Calculated properties

crystal  space group  system  theory  maximum first-shell bond length around scandium [Å]  mean ε_trans [%]
Y6ScInN8  P2/m  -0.8% uniaxial strain along [100]  DFT-r2SCAN  2.340  0.180